First-principles data

Pb5In7 (Pmm2), +2.25% biaxial strain in the (001) plane by HSE06 hybrid DFT => DOS within ~0.4 eV of E_F 0.440 states/eV per atom, avg. in-plane stress (+ = tension) 0.611 GPa
PtPdTm2Sb2 (P-4m2) by PET-OMat-S (machine-learned potential) => formation energy per atom -1.15 eV/atom
SnHgLi2S2Te2 (Ama2) by r2SCAN meta-GGA => ΔE relative to the Fmm2 configuration 80.08 meV per atom
TeCl4 (I41/amd) by rSCAN (remark: doubtful) => hole effective mass m_h* harmonically averaged over directions 2.319 m0
AuEu (Cmcm), +0.8% biaxial strain in the (001) plane by PET-OMat-S (machine-learned potential) => elastic strain energy 0.544 meV per atom, avg. in-plane stress (+ = tension) 0.386 GPa
AlTeF (P-1) by PBEsol+D3 (remark: doubtful: it includes the strain energy of another functional's geometry) => formation energy per atom -1.65 eV/atom
C12H8O4S4 (C2221), +2.4% biaxial strain in the (001) plane by rVV10 (remark: doubtful) => hole effective mass m_h* harmonically averaged over directions 7.942 m0
Ba2Cu2BiAs (P-6m2) by r2SCAN meta-GGA => DOS within ~0.4 eV of E_F 0.174 states/eV per atom